Simulation summary

- decomposition of adsorbed CHCCHCCHC to adsorbed CHCCHCCH and adsorbed atomic carbon on the Rh(100) surface: r²SCAN+rVV10//rev-vdW-DF2 (remark: not checked against measurements) ΔE_r (each adsorbed species calculated separately) -0.37 eV
- N(CH₃)₂ elimination step Al(N(CH₃)₂)(Cp)* ⟶ Al(Cp)* + N(CH₃)₂* on a Ni₂Al₃(10-11) slab with Al termination: RPBE//rev-vdW-DF2 (remark: this method puts whole depositions too far uphill) ΔE_r (each adsorbed species calculated separately) -0.71 eV
- Me-amd* + O* → CH₃NC(CH₃)NCH₂* + OH* on Cu(111), Me-amd: N,N'-dimethylacetamidinate: r²SCAN+rVV10//rev-vdW-DF2 (remark: not checked against measurements) ΔE_r (each adsorbed species calculated separately) -0.04 eV
- hydroxylated m-HfO₂(-111) (2.3 terminal OH nm⁻², 2.3 bridging OH nm⁻²), reaction O-H* + O-SiH2(NEt2)* → (O)2SiH2* + HNEt2 (later ligand exchange; following O-H* + SiH2(NEt2)2 → O-SiH2(NEt2)* + HNEt2; the grafted Si is bonded to one O of the surface), 1.31 nm² surface cell: rev-vdW-DF2//r²SCAN+rVV10 (remark: not checked against measurements; other bonds change too) ΔE_rxn (to separated products) 1.15 eV, ΔE_rxn to the adsorbed products, prior to product desorption 0.45 eV, energy cost of releasing the product molecule from the surface into the gas phase 0.70 eV